When a C atom (in C9H24HfN3; bonded to 2 H, N and C; one of 3 alike) of reacted Hf(NEtMe)4 (split into C9H24HfN3 (on Al and N) and C3H8N (on Al)) on bare AlN(10-10) (coverage 0.59 per nm²) is calculated with r²SCAN on r²SCAN+rVV10 geometries (remark: other products may be lower), the ground-state q_Bader(C) is 0.32 e, the final-state partial charge on C from Bader analysis, including the charge of the core hole is -0.78 e, the Bader electron gain ΔN of the adsorbate in response to core ionization (overestimates the transferred charge) is 0.17 and the spread of initial-state C 1s binding-energy shifts over like sites (maximum minus minimum) is 0.09 eV.

We ran r²SCAN on r²SCAN+rVV10 geometries on a C atom (in C9H17N2O3Zr; bonded to 3 H and N; one of 4 alike) of the adsorbed product of the step O-Zr(C5H5)(NMe2)2* + O3 → O-Zr(NMe2)2(C5H5O3)* (earlier: ZrCp(NMe2)3 binds at O-H and loses NMe2 as HNMe2) on SiO2(101) (α-cristobalite, single SiOH: 4.9 nm⁻²) (adsorbate coverage of 0.61 per nm²) (remark: the product may have lower forms) and found that its ground-state q_Bader(C) is 0.27 e, its final-state partial charge on C from Bader analysis, including the charge of the core hole is -0.76 e, its Bader electron gain ΔN of the adsorbate in response to core ionization (overestimates the transferred charge) is 0.08 and its spread of initial-state C 1s binding-energy shifts over like sites (maximum minus minimum) is 0.29 eV.

When a C atom (bonded to 3 H and C; one of 2 alike) of intact adsorbed iPrOH on clean Al(111) (adsorbate coverage of 0.91 per nm²) is calculated with r²SCAN on r²SCAN+rVV10 geometries, the ground-state q_Bader(C) is -0.03 e.

When a C atom (bonded to 3 H and C) of intact adsorbed butanal on clean W(110) (adsorbate coverage of 0.88 per nm²) is calculated with r²SCAN on r²SCAN+rVV10 geometries, the ground-state q_Bader(C) is 0.03 e.

When a S dopant on a C site neighboring a Sc dopant on a Si site in 4H-SiC in P6_3mc (4H polytype, +1 charge state, at the C site with 4 Si neighbors at 1.89 Å and the Si site with 4 C neighbors at 1.88–1.89 Å) is calculated with DFT-r2SCAN, the q_Bader(C) averaged over 3 atoms 2.4 Å from the defect center is -2.61 e, the q_Bader(Si) averaged over 3 atoms 2.9 Å from the defect center is 2.71 e, the q_Bader(C) averaged over 4 atoms 3.4 Å from the defect center is -2.73 e, the atoms-in-molecules (AIM) charge of one carbon atom 3.6 Å from the defect's center is -2.65 e, the q_Bader(Si) averaged over 3 atoms 3.7 Å from the defect center is 2.71 e and the atoms-in-molecules (AIM) charge of one silicon atom 4.5 Å from the defect's center is 2.73 e.

When a C atom (in a molecule with no bond to the surface; bonded to H and 2 C; one of 5 alike) of intact adsorbed PhSH on Ru(0001), with a full layer of H in fcc hollows (coverage 0.99 per nm²) is calculated with r²SCAN on r²SCAN+rVV10 geometries, the ground-state q_Bader(C) is -0.07 e and the spread of initial-state C 1s binding-energy shifts over like sites (maximum minus minimum) is 0.20 eV.

We ran r²SCAN on r²SCAN+rVV10 geometries on a C atom (bonded to 3 H and C; one of 8 alike) of intact adsorbed Ti(OiPr)4 on distorted cubic TaN(100) without adsorbates (adsorbate coverage of 0.65 per nm²) (remark: the thin slab distorts; the surface is metastable, as it has a lower form) and found that its ground-state q_Bader(C) is 0.08 e and its spread of initial-state C 1s binding-energy shifts over like sites (maximum minus minimum) is 0.42 eV.

When a C atom (bonded to 3 C, and to Rh of the surface) of intact adsorbed Pt(MeCp)Me3 on bare Rh(111) (coverage 1.01 per nm²) is calculated with r²SCAN on r²SCAN+rVV10 geometries (remark: partly dissociated, with a bond stretched by over 18%), the ground-state q_Bader(C) is -0.07 e, the final-state partial charge on C from Bader analysis, including the charge of the core hole is -1.01 e and the Bader electron gain ΔN of the adsorbate in response to core ionization (overestimates the transferred charge) is 0.96.

When a C atom (in C6H6N; bonded to N and 2 C) of reacted aniline (split into C6H6N (on Si) and H (on N)) on bare β-Si3N4(10-10) (coverage 0.76 per nm²) is calculated with r²SCAN on r²SCAN+rVV10 geometries (remark: other products may be lower; less sure, as electrons probably drifted into a level that the hole pulls down), the final-state partial charge on C from Bader analysis, including the charge of the core hole is -0.79 e and the Bader electron gain ΔN of the adsorbate in response to core ionization (overestimates the transferred charge) is 0.31.

We ran r²SCAN on r²SCAN+rVV10 geometries on a C atom (in C5H7O2, which has no bond to the surface; bonded to O and 2 C; one of 2 alike) of reacted acetylacetone (enol) (split into C5H7O2 (with no bond to the surface) and H (on O)) on hydroxylated MgO(111), with 13.1 bridging OH per nm² (coverage 1.09 per nm²) (remark: other products may be lower; less sure, as electrons probably drifted into a level that the hole pulls down) and found that its final-state partial charge on C from Bader analysis, including the charge of the core hole is -0.32 e and its Bader electron gain ΔN of the adsorbate in response to core ionization (overestimates the transferred charge) is 0.12.

We ran r²SCAN on r²SCAN+rVV10 geometries on a surface C atom (bonded to 3 C, and to C of the adsorbate; 0.1 Å above the adsorbate-free surface's top heavy atom) beside reacted Hf(NMe2)4 (split into C8H23HfN4 (on C) and H (on C)) on bare diamond(100), with symmetric dimers (2×1) (adsorbate coverage of 0.99 per nm²) (remark: other products may be lower) and found that its ground-state q_Bader(C) is 0.03 e and its final-state partial charge on C from Bader analysis, including the charge of the core hole is -0.93 e.

We ran r²SCAN on r²SCAN+rVV10 geometries on a C atom (bonded to 3 H and Al; C-Al 1.97 Å) of intact adsorbed AlMe2Cl on clean anatase TiO2(101) surface (adsorbate coverage of 0.86 per nm²) and found that its ground-state q_Bader(C) is -0.69 e, its final-state partial charge on C from Bader analysis, including the charge of the core hole is -1.37 e and its Bader electron gain ΔN of the adsorbate in response to core ionization (overestimates the transferred charge) is 0.13.

We ran r²SCAN on r²SCAN+rVV10 geometries on a C atom (bonded to O and Co; C-O 1.18 Å, C-Co 1.67 Å) of intact adsorbed CoCp(CO)2 on fluorinated m-HfO2(-111) slab with 18.3 F atoms per nm² of surface (adsorbate coverage of 0.76 per nm²) (remark: the surface is metastable, as it has a lower form; a bond of the surface opens) and found that its ground-state q_Bader(C) is 0.88 e.

When a C atom (in C8H25HfN4; bonded to 3 H and N; C-N 1.46 Å; one of 2 alike) of reacted Hf(NMe2)4 (turned into C8H25HfN4 (with H from the slab, on O)) on dimer-reconstructed Si0.5Ge0.5(100) bearing OH on Si and H on Ge in all dimers, in an alternating left-right pattern along the row (adsorbate coverage of 0.82 per nm²) is calculated with r²SCAN on r²SCAN+rVV10 geometries (remark: one random arrangement of the alloy; other products may be lower), the ground-state q_Bader(C) is 0.35 e, the final-state partial charge on C from Bader analysis, including the charge of the core hole is -0.77 e, the Bader electron gain ΔN of the adsorbate in response to core ionization (overestimates the transferred charge) is 0.10 and the spread of initial-state C 1s binding-energy shifts over like sites (maximum minus minimum) is 0.08 eV.

When a C atom (bonded to 3 H and N; one of 4 alike) of intact adsorbed Hf(NEtMe)4 on bare C54-TiSi2(001) (coverage 0.64 per nm²) is calculated with r²SCAN on r²SCAN+rVV10 geometries (remark: the thin slab distorts; the surface is metastable, as it has a lower form), the ground-state q_Bader(C) is 0.31 e, the final-state partial charge on C from Bader analysis, including the charge of the core hole is -0.82 e, the Bader electron gain ΔN of the adsorbate in response to core ionization (overestimates the transferred charge) is 0.49 and the spread of initial-state C 1s binding-energy shifts over like sites (maximum minus minimum) is 0.48 eV.

We ran r²SCAN on r²SCAN+rVV10 geometries on a C atom (in C2H5; bonded to 2 H and C, and to O of the surface) of reacted GaEt3 (split into C4H10Ga (on O) and C2H5CuO (with CuO from the slab, with no bond to the surface)) on clean (111)-oriented Cu2O surface (adsorbate coverage of 0.81 per nm²) (remark: another termination may be more stable; the surface is metastable, as it has a lower form; includes a rearrangement of the slab; other products may be lower) and found that its ground-state q_Bader(C) is 0.49 e, its final-state partial charge on C from Bader analysis, including the charge of the core hole is -0.58 e and its Bader electron gain ΔN of the adsorbate in response to core ionization (overestimates the transferred charge) is 0.62.